Computed values

Calculations on ZnSe (001) covered by Er3Si5 with r2SCAN with HSE06 band edges (remark: this method failed a lab check: a barrier's change between two contacts on one III–V crystal; this method failed a lab check: a barrier's change between two nitrides or other such compounds on Si or Ge; 4f levels left out) yield a barrier height Φ_Bn of 1.03 eV and a barrier height Φ_Bp of 1.26 eV.
With r2SCAN+rVV10 with HSE06 band edges, we obtain for an InGaP2 (100) (P-4m2) [zincblende (110)]/BaTi2O5 (10-1) (C2) stack a ΔE_v (InGaP2 relative to BaTi2O5) of 2.43 eV and a ΔE_c (InGaP2 relative to BaTi2O5) of 0.64 eV.
With DFT (r2SCAN), we obtain for AlGaAs2 (001) covered by NiSb an interfacial energy of 0.95 J m-2.
Calculations on a ZnS (110) (F-43m)/Ca2SnO4 (101) (Pbam) junction with r2SCAN+rVV10 yield a work per unit area to separate the interface into two free surfaces of 0.87 J m-2, a minimum distance across the interface d_min of 1.95 angstrom and a dipole-induced potential shift at the interface of 1.63 eV.
Calculations on a film of MoC (10-11) (P-6m2) on BaMg2Sb2 (10-11) (P-3m1) with r2SCAN+rVV10 with HSE06 band edges (remark: this method failed a lab check: a barrier's change between two metals on one substrate) yield a barrier height Φ_Bn of 0.32 eV and a barrier height Φ_Bp of 0.84 eV.
Calculations on an InGaAs2 (100) (P-4m2) [zincblende (110)]/Ge (110) (Fd-3m) stack with r2SCAN+rVV10 (remark: not checked against measurements) yield a ΔE_v (InGaAs2 relative to Ge) of -0.42 eV and a ΔE_c (InGaAs2 relative to Ge) of -0.55 eV.
Calculations on P42/mnm IrO2(100) on Pnma YScO3(100) with r2SCAN+rVV10 with HSE06 band edges (remark: this method failed a lab check: a barrier's change between two metals on one substrate) yield a barrier height Φ_Bn of 3.42 eV and a barrier height Φ_Bp of 2.88 eV.
Calculations on interfacial C on Si lattice sites at the Ag(111)/Si(111) contact (areal density 0.65 × 10¹⁴ cm⁻²) with DFT (r2SCAN) (remark: an idealized interface; this method failed its lab check) yield a ΔE_seg (bulk Si → interface) of -0.19 eV and a change in the conduction-band Schottky barrier with dopant segregation (doped − undoped) of -0.02 eV.
With r2SCAN+rVV10, we obtain for a GeS (100) (Pnma)/TiO2 (101) (P42/mnm) junction a work per unit area to separate the interface into two free surfaces of 0.37 J m-2, a minimum distance across the interface d_min of 2.78 angstrom and a dipole-induced potential shift at the interface of 0.12 eV.
With DFT (r2SCAN), we obtain for crystalline NbW/amorphous Al2O3, with 7 O/nm² at the interface (remark: a learned potential made the glass) a vacuum work function of the electrode cleaved from the insulator of 4.932 eV and a rigid work of separation of 1.321 J m-2.
Calculations on an InGa3N4 (010) (Cm) [wurtzite (11-20)]/PbTiO3 (100) (Pm-3m) junction with r2SCAN+rVV10 yield a work per unit area to separate the interface into two free surfaces of 2.44 J m-2, a minimum distance across the interface d_min of 1.96 angstrom and a dipole-induced potential shift at the interface of 0.20 eV.
Calculations on a TiO2 (112) (I41/amd)/ThOS (001) (P4/nmm) junction with r2SCAN+rVV10 yield a work per unit area to separate the interface into two free surfaces of 1.45 J m-2, a minimum distance across the interface d_min of 2.41 angstrom and a dipole-induced potential shift at the interface of -0.12 eV.
Calculations on the junction between GaAs0.4375P0.375Sb0.1875 and Al0.625Ga0.375As, pseudomorphic on GaAs(001) with HSE06+SOC yield a ΔE_c (Al0.625Ga0.375As relative to GaAs0.4375P0.375Sb0.1875) of 0.085 eV, a ΔE_v (GaAs0.4375P0.375Sb0.1875 relative to Al0.625Ga0.375As) of 0.482 eV, a calculated bandgap of GaAs0.4375P0.375Sb0.1875 of 1.388 eV and a calculated bandgap of Al0.625Ga0.375As of 1.955 eV.
Calculations on largely disordered Rh3Zr/amorphous ZrO2, with 7 O/nm² at the interface with DFT (r2SCAN) (remark: a learned potential made the glass; this method failed its lab check) yield a Φ_m,eff of 4.719 eV.
Calculations on crystalline Ta3Ir/amorphous HfO2, with 4.5 O/nm² at the interface with r2SCAN with HSE06 band edges (remark: a learned potential made the glass; doubtful) yield a barrier height Φ_Bp of 3.884 eV.
With DFT (r2SCAN), we obtain for Si (001) covered by Ni3Si, with interfacial Sb an interfacial energy of 0.90 J m-2.
With r2SCAN+rVV10 with HSE06 band edges, we obtain for a RbTmS2 (10-11) (R-3m)/Si (100) (Fd-3m) stack (remark: 4f levels left out) a ΔE_v (RbTmS2 relative to Si) of -1.73 eV and a ΔE_c (RbTmS2 relative to Si) of 0.34 eV.
With r2SCAN+rVV10, we obtain for W(110) on TeO2(101) (paratellurite structure) an interfacial separation of 1.57 angstrom.
Calculations on a VP (10-10) (P63/mmc)/Cu2ZnGeTe4 (001) (I-4) junction with r2SCAN+rVV10 (remark: this method failed a lab check: work of separation) yield a work per unit area to separate the interface into two free surfaces of 1.07 J m-2.
With r2SCAN+rVV10 with HSE06 band edges, we obtain for a RuTe2 (111) (Pa-3)/SnS (100) (Pnma) stack a ΔE_v (RuTe2 relative to SnS) of -0.56 eV and a ΔE_c (RuTe2 relative to SnS) of -1.09 eV.
With r2SCAN+rVV10, we obtain for a Si (110) (Fd-3m)/Ga2AsP (100) (P-4m2) [zincblende (110)] stack (remark: not checked against measurements) a ΔE_v (Si relative to Ga2AsP) of -0.03 eV and a ΔE_c (Si relative to Ga2AsP) of -0.67 eV.
With r2SCAN+rVV10 with HSE06 band edges, we obtain for a film of TiAl3 (101) (I4/mmm) on La2O3 (110) (Ia-3) (remark: this method failed a lab check: a barrier's change between two metals on one substrate) a barrier height Φ_Bn of 0.97 eV and a barrier height Φ_Bp of 3.94 eV.
With DFT (r2SCAN), we obtain for GaN (10-10) covered by Ti2Pd3 an interfacial energy of 0.64 J m-2.
With hybrid DFT (HSE06), we obtain for S in place of Ge at the interface of NiGe(010) on Ge(001) (1.55×10¹⁴ per cm²) (remark: the reference site may not be converged; an idealized interface; the same calculation in r2SCAN failed its lab check) a ΔE_seg (bulk Ge → interface) of -1.97 eV, a dopant energy at the interface relative to that in bulk NiGe of -0.88 eV and a partitioning energy (bulk NiGe minus bulk Ge) of -1.08 eV.
Calculations on a CuGaSe2 (101) (I-42d)/Th3N4 (0001) (R-3m) stack with r2SCAN+rVV10 with HSE06 band edges yield a ΔE_v (CuGaSe2 relative to Th3N4) of 0.08 eV and a ΔE_c (CuGaSe2 relative to Th3N4) of -0.79 eV.
Calculations on a Si (110) (Fd-3m)/SiGe (110) (F-43m) stack, coincidence cell 2 with hybrid DFT (HSE06) (remark: this method missed its lab check) yield a ΔE_v (Si relative to SiGe) of -0.41 eV and a ΔE_c (Si relative to SiGe) of -0.30 eV. As measured, the interface of Si with Si0.5Ge0.5 has a valence band offset of 240 meV (Si0.5Ge0.5's edge is the higher, film, strained, on Si0.75Ge0.25 buffer, error 60 meV, in situ x-ray photoemission) and a conduction band offset of 130 meV, or 0.13 eV (Si0.5Ge0.5's edge is the higher, film, strained, on Si0.75Ge0.25 buffer, error 60 meV, in situ x-ray photoemission).
Calculations on a PtSi (100) (Pnma)/Bi4Te3 (10-11) (R-3m) junction with r2SCAN+rVV10 yield a minimum distance across the interface d_min of 2.56 angstrom and a dipole-induced potential shift at the interface of 0.50 eV.
Calculations on ErSi on ZnS(001) with DFT (r2SCAN) yield an interfacial energy of -1.02 J m-2.
Calculations on Si (110) covered by Er3Si5, with interfacial Sb with DFT (r2SCAN) yield an interfacial energy of 0.52 J m-2.
With r2SCAN+rVV10, we obtain for Rh (001) bonded to SnO2-terminated BaSnO3 (001) (remark: this method failed a lab check: a work of adhesion's change between two substrates) a reversible work per unit area to separate the interface into two free surfaces of 2.21 J m-2, a work of adhesion W_ad (at most 2γ_metal) of 2.21 J m-2 and an equilibrium contact angle of 106 deg.
Calculations on an InSe (0001) (R3m)/La4Ti3O12 (01-12) (R-3) junction with r2SCAN+rVV10 yield a work per unit area to separate the interface into two free surfaces of 0.34 J m-2, a minimum distance across the interface d_min of 3.19 angstrom and a dipole-induced potential shift at the interface of 0.35 eV.
Calculations on a ZrSi2 (010) (Cmcm)/MgCN2 (01-12) (R-3m) junction with r2SCAN+rVV10 yield a minimum distance across the interface d_min of 2.28 angstrom and a dipole-induced potential shift at the interface of 1.08 eV.